First-principles data

* amorphous InGaZnO_x (In/Ga/Zn molar ratio 4/2/3), O atom (neighbours Ga at 1.90 Å (which has 4 O), Ga at 1.99 Å (4 O), In at 2.19 Å (5 O), In at 2.54 Å (5 O); 2.11 Å from the defect) at an O vacancy (charge +2; the missing O was bonded to 3 In; nearest metals In at 2.3 Å, In at 2.4 Å, In at 2.7 Å, Ga at 3.0 Å and Zn at 3.1 Å), broadened by 1 eV, energy scale aligned to the experimental peak of ZnO: LAK with a full core hole on r2SCAN geometries (remark: not checked against measurements; a learned potential made the glass; includes a lasting rearrangement of the glass) absolute height of the 1st of 4 peaks in the oxygen K-edge absorption spectrum 0.77 Mb, oxygen K-edge photoabsorption cross section at peak 2 of 4 0.81 Mb, O K-edge XANES intensity at the top of peak 3 of 4 (as a cross section) 0.97 Mb, O K-edge NEXAFS peak height (absolute cross section, 4th of 4 peaks) 0.40 Mb
* added fluorine atom in amorphous Mo2C, in one cell, at the highest saddle of the easiest endless path, with nearby atoms Mo 2.04, Mo 2.06, Mo 2.24, Mo 2.36, Mo 2.49 Å away, without zero-point energy: RPBE on rescaled r2SCAN geometries (remark: not checked against measurements; a most stable site has a host atom moved to another place, and a lower one may have been missed; an unconverged hop may be higher; for H in metallic glasses such barriers are mostly above the measured ones; a learned potential made the glass) Ea for diffusion 1.78 eV